Simulation summary

[r2SCAN] Ga2AsSb(001) contacted by PtGe: interface energy = 0.44 J m-2
[r2SCAN] crystalline PtRu on amorphous ZrO2 with 7 O/nm² between them (remark: a learned potential made the glass): vacuum work function of the separated metal slab = 6.481 eV, unrelaxed work of adhesion = 1.833 J m-2
[r2SCAN+rVV10] P21/m MoTe2(001)/I4/mmm Sr4P2O(001) junction: shortest interatomic distance across the interface = 3.24 Å, interface dipole = 1.32 eV
[r2SCAN with HSE06 band edges] In2AsP(001) contacted by LaH2 (remark: this method failed its lab check): electron Schottky barrier = -0.44 eV, hole Schottky barrier = 1.19 eV
[r2SCAN+rVV10] Fm-3m CdO(100) on Pca21 ZrO2(100): work of separation per unit area = 1.31 J m-2, shortest interatomic distance across the interface = 2.10 Å, interface dipole = -1.89 eV
[r2SCAN+rVV10] Pm-3m LaPd3(111)/P-6m2 InSe(0001) junction: shortest interatomic distance across the interface = 2.42 Å, interface dipole = -1.18 eV
[r2SCAN with HSE06 band edges] 4H-SiC(000-1) contacted by Zn (remark: this method failed its lab check): electron Schottky barrier = 2.76 eV, hole Schottky barrier = 0.37 eV
[r2SCAN+rVV10] P63/mmc Ru(10-11)/P21/c ZrO2(110) junction: shortest interatomic distance across the interface = 2.03 Å, interface dipole = 1.43 eV